Calculated properties

Crystal  Symmetry  System  Method  Remark  Equilibrium activation energy Q for diffusion via Ni vacancies in the Ni-rich limit, measured from its lowest-energy site [eV]  Equilibrium activation energy for diffusion by the Ni vacancy mechanism, relative to its most stable site (Al-rich limit) [eV]
NiAl  Pm-3m  dissolved Rh, rich limits set by the pure elements or spontaneous vacancies, ignoring other compounds  optB86b-vdW on r2SCAN geometries  the same calculation in r2SCAN missed its lab check  3.97  2.90